Computed values

Within PBE, neutral Va_{Zr} in C15 ZrW2 (supercell of 24 atoms, under tungsten-rich conditions) is found to have an E_f of 5.84 eV.
Neutral S_{i} in Cd6ZnS7 [#1] (supercell size: 28 atoms, reference: pure elements) was studied in PBE (remark: doubtful: it includes the strain energy of another functional's geometry), where its E_f equals 2.00 eV.
Neutral Va_{O} (next to 6 Mg) in Mg5ZnO6 [#12] (supercell size: 36 atoms, reference: pure elements) was studied in PBEsol+D3(BJ) (remark: doubtful: it includes the strain energy of another functional's geometry), where its E_f equals 7.10 eV.
Neutral Va_{O} (site 3 of 3) in ordered Ba0.5Sr0.5TaO3 [#123] (supercell size: 30 atoms, reference: pure elements) was studied in r²SCAN, where its E_f equals 6.74 eV.
Within PBEsol, a neutral S-on-Se antisite in Cd2SSe [R-3m] (28-atom cell, from the pure elements) is found to have an E_f of -0.17 eV.
Neutral C_{Si} (site 1 of 2) in NbSi2C3 [#156] (supercell size: 24 atoms, reference: pure elements) was studied in r²SCAN, where its E_f equals 4.01 eV.
Neutral Va_{Al} in In2AlP2Sb [#44] (supercell size: 30 atoms, reference: pure elements) was studied in r²SCAN (remark: doubtful: it includes the strain energy of another functional's geometry), where its E_f equals 3.09 eV.
Within PBEsol, neutral Va_{Ni} (next to 4 Fe and 8 Ni) in FeNi6Sb [#123] (supercell size: 32 atoms, reference: pure elements) is found to have an E_f of 2.05 eV.